First-principles data

Sr4Hf3SnO12 in P-1, N on O's site, site 2i at 0.22 0.28 0.46
functional: r2SCAN with HSE06 band edges
(+/0) thermodynamic transition level above the valence band edge: 1.48 eV
(+/0) thermodynamic transition level below the conduction band edge: 4.45 eV
(0/-) thermodynamic transition level above the valence band edge: 2.25 eV
(0/-) thermodynamic transition level below the conduction band edge: 3.68 eV

α-quartz SiO2 in P3221, Al on Si's site next to interstitial F
functional: PBE0
remark: Al_Si–F_i(0) can rearrange into a lower defect; Al_Si–F_i can rearrange into a lower defect
(+/0) thermodynamic transition level above the valence band edge: 0.48 eV
(0/-) thermodynamic transition level above the valence band edge: 2.80 eV

stannite Cu2CdSnS4 in I-42m, No. 121, In at the Cd position
functional: HSE06 hybrid DFT
(+/0) thermodynamic transition level above the valence band edge: 1.17 eV
(+/0) thermodynamic transition level below the conduction band edge: 0.01 eV

Cs2C2O4 in P21/c, No. 14, F at the O position, Wyckoff position 4e at (0.5, 0.15, 0.77)
functional: r2SCAN with HSE06 band edges
remark: further charges may be stable
(+/0) thermodynamic transition level above the valence band edge: 2.63 eV
(+/0) thermodynamic transition level below the conduction band edge: 3.28 eV
(0/-) thermodynamic transition level above the valence band edge: 3.70 eV
(0/-) thermodynamic transition level below the conduction band edge: 2.22 eV

Mg2ZnS3 in Cc, Fe on Mg's site, site 4a at 0 0.08 0
functional: HSE06 hybrid DFT
(+/0) thermodynamic transition level above the valence band edge: 1.08 eV
(+/0) thermodynamic transition level below the conduction band edge: 3.01 eV
(0/-) thermodynamic transition level above the valence band edge: 3.92 eV
(0/-) thermodynamic transition level below the conduction band edge: 0.18 eV

KBaYSi2O7 in P21/c, Ba on K's site
functional: r2SCAN with HSE06 band edges
remark: further charges may be stable
(+/0) thermodynamic transition level above the valence band edge: 5.69 eV
(+/0) thermodynamic transition level below the conduction band edge: 0.80 eV

BaZnP2O7 in P-1, No. 2, Ba-site vacancy
functional: r2SCAN with HSE06 band edges
remark: further charges may be stable
(+/0) thermodynamic transition level above the valence band edge: 0.34 eV
(+/0) thermodynamic transition level below the conduction band edge: 6.17 eV
(-/2-) thermodynamic transition level above the valence band edge: 2.01 eV
(-/2-) thermodynamic transition level below the conduction band edge: 4.50 eV

beta-Si3N4 in P63/m, C on Si's site next to interstitial H
functional: PBE0
(+/-) thermodynamic transition level above the valence band edge: 3.26 eV
(-/3-) thermodynamic transition level above the valence band edge: 4.93 eV

La4Zr3O12 in P1, Mg on La's site, site 1a at 0.56 0.09 0.26
functional: r2SCAN with HSE06 band edges
remark: further charges may be stable
(2+/-) thermodynamic transition level above the valence band edge: 0.99 eV
(2+/-) thermodynamic transition level below the conduction band edge: 4.48 eV

SrGeTeO6 in P312, N on O's site
functional: r2SCAN with HSE06 band edges
(3+/2+) thermodynamic transition level above the valence band edge: 0.49 eV
(3+/2+) thermodynamic transition level below the conduction band edge: 4.64 eV
(0/-) thermodynamic transition level above the valence band edge: 3.14 eV
(0/-) thermodynamic transition level below the conduction band edge: 1.99 eV

Mg8B5N10I in Imma, No. 74, I-on-N antisite, 16j, frac. coords. 0.14 0.12 0.1
functional: HSE06 hybrid DFT
remark: further charges may be stable
(2+/0) thermodynamic transition level above the valence band edge: 1.11 eV
(2+/0) thermodynamic transition level below the conduction band edge: 2.82 eV

CaY2ZrO6 in R3, No. 146, Co at the Zr position
functional: r2SCAN with HSE06 band edges
remark: further charges may be stable
(-/2-) thermodynamic transition level above the valence band edge: 3.18 eV
(-/2-) thermodynamic transition level below the conduction band edge: 3.05 eV
(2-/3-) thermodynamic transition level above the valence band edge: 5.47 eV
(2-/3-) thermodynamic transition level below the conduction band edge: 0.76 eV

cuprite Cu2O, Mg-N pair (Mg_Cu–N_O)
functional: HSE06 hybrid DFT
remark: Mg_Cu–N_O(+1) has rearranged away from the named sites; Mg_Cu–N_O(0) has rearranged away from the named sites
(+/0) thermodynamic transition level above the valence band edge: 0.05 eV
(+/0) thermodynamic transition level below the conduction band edge: 1.98 eV

Au3ScO6 in P-1, No. 2, H interstitial
functional: HSE06 hybrid DFT
remark: further charges may be stable
(+/0) thermodynamic transition level above the valence band edge: 1.77 eV
(+/0) thermodynamic transition level below the conduction band edge: 0.77 eV

spinel ZnGa2O4 in Fd-3m, No. 227, Li at the Zn position
functional: DD-RSH-CAM
(+/0) thermodynamic transition level above the valence band edge: 1.51 eV
(+/0) thermodynamic transition level below the conduction band edge: 4.34 eV
(0/-) thermodynamic transition level above the valence band edge: 1.79 eV
(0/-) thermodynamic transition level below the conduction band edge: 4.05 eV

Ba2In2O5 in Ima2, La on Ba's site
functional: r2SCAN with HSE06 band edges
remark: further charges may be stable
(+/0) thermodynamic transition level above the valence band edge: 2.17 eV
(+/0) thermodynamic transition level below the conduction band edge: 0.02 eV